Crystal & Theory & Transition-state N–O bond length for the bond being broken [Å] & Magnitude of the imaginary frequency at the transition state in the rigid-slab approximation [cm⁻¹] & q$_{ads}$(TS), net Bader charge [e] & Zero-point energy correction to the forward activation energy [eV] \\
\hline
reaction NO* → N* + O* on Si/Ti-terminated C54-TiSi2(131) (axes a < b < c) & rev-vdW-DF2 & 1.75 & 559 & -2.01 & -0.04 \\